Calculated properties

compound & space group & theory & ΔE to next VB (same spin) [eV] \\
\hline
Ag2NiF4 & Pbam & r2SCAN+U & 0.02 \\